1. hydroxylated monoclinic HfO2(001) slab carrying 7.6 bridging OH groups per square nanometer, loss peak (mostly the O-H stretch of hydrogen-bonded OH bonded to two Hf) in the infrared difference spectrum (after less before, reacting groups only, field normal to the surface, 20 cm-1 line width) of the step O-H* + O-HfCl3* → (O)2HfCl2* + HCl (earlier: HfCl4 binds at O-H and loses Cl as HCl; one surface proton had also moved), 1.1 nm² supercell: r²SCAN+rVV10 (remark: not checked against measurements; the product may have lower forms) IR band strength lost per cell, taken as that of one line with the same peak amplitude 4.5 km/mol
2. α-cristobalite SiO2(101) with a single-silanol density of 4.9 nm⁻², loss peak (mostly the O-H stretch of OH bonded to Hf; the lower in wavenumber of 2 such) in the infrared difference spectrum (after less before, reacting groups only, field normal to the surface, 20 cm-1 line width) of the step Hf-O-H* + AlMe3 → Hf-O-AlMe2* + CH4 (earlier: HfCl4 binds at O-H and loses Cl as HCl, then H2O replaces the grafted group's Cl with OH, releasing HCl (three times)), 1.6 nm² supercell: r²SCAN+rVV10 (remark: not checked against measurements; the product may have lower forms) IR band strength lost per cell, taken as that of one line with the same peak amplitude 19 km/mol
3. TiN(111), with a full layer of O in the places of the next N, and H on one O in three, loss peak (mostly the O-H stretch of OH bonded to three Ti) in the infrared difference spectrum (after less before, reacting groups only, field normal to the surface, 20 cm-1 line width) of the step O-H* + MoO2Cl2 → O-MoO2Cl* + HCl, 0.9 nm² cell: r²SCAN+rVV10 (remark: not checked against measurements; an idealized termination; the product may have lower forms) IR band strength lost per cell, taken as that of one line with the same peak amplitude 130 km/mol
4. adsorbate-free Mo(110), loss peak (mostly the O-H stretch of OH bonded to three Mo) in the infrared difference spectrum (after less before, reacting groups only, field normal to the surface, 20 cm-1 line width) of the step OH* → O* + H* (earlier: OH is adsorbed alone), 1.1 nm² supercell: r²SCAN+rVV10 (remark: not checked against measurements; the product may have lower forms) IR band strength lost per cell, taken as that of one line with the same peak amplitude 46 km/mol
5. bare amorphous InGaZnO4, loss peak (mostly the symmetric C-H stretch of CH3 bonded to Ga) in the infrared difference spectrum (after less before, reacting groups only, field normal to the surface, 20 cm-1 line width) of the step AlMe2* → AlMe* + Me* (earlier: AlMe3 monomer dissociates at its bond to Me), 1.2 nm² cell: r²SCAN+rVV10 (remark: not checked against measurements; one small patch, and a learned potential made the glass; the product may have lower forms) IR band strength lost per cell, taken as that of one line with the same peak amplitude 1.5 km/mol
6. Si(100)-(2×1), with one NH2 and one H on each dimer, and every NH2 on the same side of the row, loss peak (mostly the antisymmetric N-H stretch of NH2 bonded to Si) in the infrared difference spectrum (after less before, reacting groups only, field normal to the surface, 20 cm-1 line width) of the step N-H* + MoO2Cl2 → N-MoO2Cl* + HCl, 1.2 nm² cell: r²SCAN+rVV10 (remark: not checked against measurements; the product may have lower forms) IR band strength lost per cell, taken as that of one line with the same peak amplitude 3.9 km/mol
7. OH-terminated α-Al2O3(0001) with 15.3 bridging OH nm⁻², loss peak (mostly the O-H stretch of hydrogen-bonded OH bonded to two Al; the lower in wavenumber of 2 such) in the infrared difference spectrum (after less before, reacting groups only, field normal to the surface, 20 cm-1 line width) of the step O-SiMe3* + ZnEt2 → O-ZnEt* + SiMe3Et (earlier: SiMe3(NMe2) binds at O-H and loses NMe2 as HNMe2), 1.4 nm² supercell: r²SCAN+rVV10 (remark: not checked against measurements; the product may have lower forms) IR band strength lost per cell, taken as that of one line with the same peak amplitude 4.0 km/mol
8. 2×1-reconstructed (100) face of germanium with each row consisting of identically oriented OH–Ge–Ge–H dimers, loss peak (mostly the O-H stretch of OH bonded to Ge) in the infrared difference spectrum (after less before, reacting groups only, field normal to the surface, 20 cm-1 line width) of the step O-H* + Hf(NMe2)4 → O-Hf(NMe2)3* + HNMe2, 1.3 nm² supercell: r²SCAN+rVV10 (remark: not checked against measurements; the product may have lower forms) IR band strength lost per cell, taken as that of one line with the same peak amplitude 31 km/mol
9. β-Si3N4(0001) functionalized with NH2 at 6.0/nm² and NH at 6.0/nm², loss peak (mostly the twist of NH2 bonded to two Si) in the infrared difference spectrum (after less before, reacting groups only, field normal to the surface, 20 cm-1 line width) of the step N-MoF5* + NH3 → N-MoF4(NH2)* + HF (earlier: MoF6 binds at N-H and loses F as HF; one surface proton had also moved), 1.5 nm² supercell: r²SCAN+rVV10 (remark: not checked against measurements; the product may have lower forms) IR band strength lost per cell, taken as that of one line with the same peak amplitude 38 km/mol
10. bare Al(111), loss peak (mostly the symmetric C-H stretch of CH3 bonded to N) in the infrared difference spectrum (after less before, reacting groups only, field normal to the surface, 20 cm-1 line width) of the step SiMe3* → SiMe2* + Me* (earlier: SiMe3(NMe2) dissociates at its bond to NMe2), 1.1 nm² cell: r²SCAN+rVV10 (remark: not checked against measurements; the product may have lower forms) IR band strength lost per cell, taken as that of one line with the same peak amplitude 2.9 km/mol